Computed values

r²SCAN + spin-orbit coupling + Boltzmann transport with a constant relaxation time run on Cu2S2Tl (space group No. 139), r2SCAN structure (remark: the same calculation in r2SCAN missed its lab check on Hall coefficients for a constant mean free path; so anisotropic that a polycrystal's value can lie far from the mean) finished: ordinary low-field Hall coefficient RH for B ∥ a at 295 K (negative for electrons) = 2.39 ×10⁻¹⁰ m³/C, low-field ordinary Hall coefficient RH at 295 K for B ∥ c = 2.32 ×10⁻¹⁰ m³/C, orientationally averaged weak-field ordinary Hall coefficient at 295 K = 2.37 ×10⁻¹⁰ m³/C
LC-ωPBE-D3(BJ)/SMD//B3LYP-D4 run on aqueous Si-H hydrolysis of the SiGe model cluster Si(GeH3)(OH)2-H by H2O, 3 further explicit waters, in pure water, associative path (remark: this method missed its lab check; the change with temperature is unreliable) finished: log10 of the reaction rate per bond in 1/s from the Eyring equation for pure water at 80 °C = -3.5, log10 of the reaction rate per bond in 1/s from the Eyring equation for pure water at 160 °C = -2.1